First-principles data

[r²SCAN+U shifted to the HSE06 gap] Bi2MnF12 (P1): long-wavelength refractive index = 1.80, optical permittivity ε_opt = 3.24, refractive index at 589 nm = 1.88, long-wavelength Δn = 0.072, optical anisotropy Δn (589 nm) = 0.108, V-number = 9.5
[r²SCAN shifted to the HSE06 gap] MgCr2O7 (P21): long-wavelength refractive index = 2.04, optical permittivity ε_opt = 4.17, refractive index at 589 nm = 2.14, long-wavelength Δn = 0.051, optical anisotropy Δn (589 nm) = 0.046, V-number = 14
[r²SCAN+rVV10 shifted to the HSE06 gap] CH3N5OZn (Pbcm): long-wavelength refractive index = 1.73, optical permittivity ε_opt = 3.00, refractive index at 589 nm = 1.76, long-wavelength Δn = 0.274, optical anisotropy Δn (589 nm) = 0.295, V-number = 39
[r²SCAN shifted to the HSE06 gap + SOC] Bi3GaS6 (Cmc21): long-wavelength refractive index = 3.46, optical permittivity ε_opt = 12.0, refractive index at 589 nm = 4.58, long-wavelength Δn = 0.089, optical anisotropy Δn (589 nm) = 0.102, direct absorption onset at α = 1 μm⁻¹ = 1.68 eV
[r²SCAN+rVV10 shifted to the HSE06 gap] chalcopyrite AgInSe2 (I-42d): long-wavelength refractive index = 2.76, optical permittivity ε_opt = 7.61, refractive index at 589 nm = 2.89, long-wavelength Δn = 0.005, optical anisotropy Δn (589 nm) = 0.112, direct absorption onset at α = 1 μm⁻¹ = 1.03 eV [experiment: refractive index 2.62 (chalcopyrite, at 10600 nm), electronic permittivity 7.2 (298 K), size of the birefringence 0.003 (ne > no)]
[r²SCAN+rVV10 shifted to the HSE06 gap] Bi2RhS4Cl (C2/m): long-wavelength refractive index = 3.30, optical permittivity ε_opt = 10.9, refractive index at 589 nm = 4.31, long-wavelength Δn = 0.658, optical anisotropy Δn (589 nm) = 1.671, direct absorption onset at α = 1 μm⁻¹ = 1.66 eV
[r²SCAN+rVV10 shifted to the HSE06 gap] CsRbEu2Bi2 (P4mm): long-wavelength refractive index = 2.57, optical permittivity ε_opt = 6.59, refractive index at 589 nm = 2.61, long-wavelength Δn = 0.123, optical anisotropy Δn (589 nm) = 0.026, direct absorption onset at α = 1 μm⁻¹ = 1.38 eV
[r²SCAN+rVV10 shifted to the HSE06 gap] CsPbIBr2 (P4/mbm): long-wavelength refractive index = 2.14, optical permittivity ε_opt = 4.59, refractive index at 589 nm = 2.38, long-wavelength Δn = 0.238, optical anisotropy Δn (589 nm) = 0.529, direct absorption onset at α = 1 μm⁻¹ = 2.21 eV
[r²SCAN shifted to the HSE06 gap + SOC] CsNpO4 (P4/mmm): long-wavelength refractive index = 2.13, optical permittivity ε_opt = 4.52, refractive index at 589 nm = 2.32, long-wavelength Δn = 0.193, optical anisotropy Δn (589 nm) = 0.389, direct absorption onset at α = 1 μm⁻¹ = 2.41 eV
[r²SCAN shifted to the HSE06 gap] Ca11Al14O32 (C2): long-wavelength refractive index = 1.58, optical permittivity ε_opt = 2.49, refractive index at 589 nm = 1.60, long-wavelength Δn = 0.004, optical anisotropy Δn (589 nm) = 0.004, V-number = 52
[r²SCAN shifted to the HSE06 gap] Li2Mg2Si4O11 (P-1): long-wavelength refractive index = 1.59, optical permittivity ε_opt = 2.53, refractive index at 589 nm = 1.60, long-wavelength Δn = 0.013, optical anisotropy Δn (589 nm) = 0.013, V-number = 80
[r²SCAN+rVV10 shifted to the HSE06 gap] PbMgIn2Br6 (R3): long-wavelength refractive index = 2.14, optical permittivity ε_opt = 4.57, refractive index at 589 nm = 2.25, long-wavelength Δn = 0.063, optical anisotropy Δn (589 nm) = 0.072, V-number = 14
[r²SCAN+rVV10 shifted to the HSE06 gap] Cs2NaRhI6 (Fm-3m): long-wavelength refractive index = 2.24, optical permittivity ε_opt = 5.02, refractive index at 589 nm = 2.94, direct absorption onset at α = 1 μm⁻¹ = 2.06 eV, calculated onset–gap separation (E_onset − E_gap) = 0.64 eV, direct absorption onset at α = 10 μm⁻¹ = 2.24 eV
[r²SCAN+rVV10 shifted to the HSE06 gap] Rb2Ag2ThSe4 (C2/m): long-wavelength refractive index = 2.41, optical permittivity ε_opt = 5.82, refractive index at 589 nm = 2.63, long-wavelength Δn = 0.141, optical anisotropy Δn (589 nm) = 0.221, direct absorption onset at α = 1 μm⁻¹ = 2.43 eV
[r²SCAN+rVV10 shifted to the HSE06 gap] Rb2Mg2BiAs (P4mm): long-wavelength refractive index = 2.75, optical permittivity ε_opt = 7.54, refractive index at 589 nm = 3.19, long-wavelength Δn = 0.085, optical anisotropy Δn (589 nm) = 0.078, direct absorption onset at α = 1 μm⁻¹ = 1.30 eV
[r²SCAN+rVV10 shifted to the HSE06 gap] C10H8N4O14SYb2 (C2/c): long-wavelength refractive index = 1.65, optical permittivity ε_opt = 2.71, refractive index at 589 nm = 1.66, long-wavelength Δn = 0.212, optical anisotropy Δn (589 nm) = 0.224, V-number = 46
[r²SCAN+rVV10 shifted to the HSE06 gap] Ga2SbS4 (I4/m): long-wavelength refractive index = 2.70, optical permittivity ε_opt = 7.26, refractive index at 589 nm = 2.53, long-wavelength Δn = 0.308, optical anisotropy Δn (589 nm) = 0.529, direct absorption onset at α = 1 μm⁻¹ = 1.81 eV
[r²SCAN+U shifted to the HSE06 gap] MgFeTeO6 (P312): long-wavelength refractive index = 2.25, optical permittivity ε_opt = 5.07, refractive index at 589 nm = 2.44, long-wavelength Δn = 0.492, optical anisotropy Δn (589 nm) = 0.984, direct absorption onset at α = 1 μm⁻¹ = 1.96 eV
[r²SCAN+rVV10 shifted to the HSE06 gap] MgCd4Se5 (I-4): long-wavelength refractive index = 2.39, optical permittivity ε_opt = 5.70, refractive index at 589 nm = 2.67, long-wavelength Δn = 0.000, optical anisotropy Δn (589 nm) = 0.003, direct absorption onset at α = 1 μm⁻¹ = 1.96 eV
[r²SCAN shifted to the HSE06 gap] KAg2ZnF5 (Immm): long-wavelength refractive index = 1.60, optical permittivity ε_opt = 2.56, refractive index at 589 nm = 1.62, long-wavelength Δn = 0.014, optical anisotropy Δn (589 nm) = 0.015, V-number = 48
[r²SCAN+U shifted to the HSE06 gap] Li5MnO4 (P-1): long-wavelength refractive index = 1.81, optical permittivity ε_opt = 3.29, refractive index at 589 nm = 1.85, long-wavelength Δn = 0.160, optical anisotropy Δn (589 nm) = 0.181, V-number = 30
[r²SCAN+rVV10 shifted to the HSE06 gap] NaH4I (Immm): long-wavelength refractive index = 1.55, optical permittivity ε_opt = 2.40, refractive index at 589 nm = 1.58, long-wavelength Δn = 0.087, optical anisotropy Δn (589 nm) = 0.093, V-number = 29
[r²SCAN+U shifted to the HSE06 gap] SrNi2O4 (P21/m): long-wavelength refractive index = 2.30, optical permittivity ε_opt = 5.31, refractive index at 589 nm = 2.55, long-wavelength Δn = 0.285, optical anisotropy Δn (589 nm) = 0.402, direct absorption onset at α = 1 μm⁻¹ = 2.36 eV
[r²SCAN+rVV10 shifted to the HSE06 gap] C13H8AgF3N2O3S2 (P-1): long-wavelength refractive index = 1.83, optical permittivity ε_opt = 3.36, refractive index at 589 nm = 1.90, long-wavelength Δn = 0.466, optical anisotropy Δn (589 nm) = 0.566, V-number = 15
[r²SCAN+U shifted to the HSE06 gap] Zn2MnSbO6 (P21/m): long-wavelength refractive index = 2.12, optical permittivity ε_opt = 4.49, refractive index at 589 nm = 2.20, long-wavelength Δn = 0.152, optical anisotropy Δn (589 nm) = 0.191, direct absorption onset at α = 1 μm⁻¹ = 2.93 eV
[r²SCAN+rVV10 shifted to the HSE06 gap] K3WO(SH)S3 (Pmn21): long-wavelength refractive index = 2.00, optical permittivity ε_opt = 3.99, refractive index at 589 nm = 2.10, long-wavelength Δn = 0.126, optical anisotropy Δn (589 nm) = 0.174, V-number = 12
[r²SCAN shifted to the HSE06 gap] Li6WO6 (R-3): long-wavelength refractive index = 1.89, optical permittivity ε_opt = 3.59, refractive index at 589 nm = 1.94, long-wavelength Δn = 0.000, optical anisotropy Δn (589 nm) = 0.001, V-number = 28
[r²SCAN+rVV10 shifted to the HSE06 gap] Ag2CdSiTe4 (I-42m): long-wavelength refractive index = 2.96, optical permittivity ε_opt = 8.77, refractive index at 589 nm = 3.42, long-wavelength Δn = 0.064, optical anisotropy Δn (589 nm) = 0.252, direct absorption onset at α = 1 μm⁻¹ = 1.18 eV
[r²SCAN+U+rVV10 shifted to the HSE06 gap] Rb4Mn3Cl10 (I4/mmm): long-wavelength refractive index = 1.71, optical permittivity ε_opt = 2.94, refractive index at 589 nm = 1.74, long-wavelength Δn = 0.002, optical anisotropy Δn (589 nm) = 0.003, V-number = 40
[r²SCAN shifted to the HSE06 gap] AcHSe (P63/mmc): long-wavelength refractive index = 2.48, optical permittivity ε_opt = 6.15, refractive index at 589 nm = 2.61, long-wavelength Δn = 0.016, optical anisotropy Δn (589 nm) = 0.016, V-number = 16
[r²SCAN+rVV10 shifted to the HSE06 gap] Ra2CaTe3 (P-3m1): long-wavelength refractive index = 2.35, optical permittivity ε_opt = 5.51, refractive index at 589 nm = 2.54, long-wavelength Δn = 0.021, optical anisotropy Δn (589 nm) = 0.039, direct absorption onset at α = 1 μm⁻¹ = 2.86 eV
[r²SCAN shifted to the HSE06 gap] K14Ba2O9 (P-3): long-wavelength refractive index = 1.71, optical permittivity ε_opt = 2.93, refractive index at 589 nm = 1.77, long-wavelength Δn = 0.000, optical anisotropy Δn (589 nm) = 0.001, V-number = 16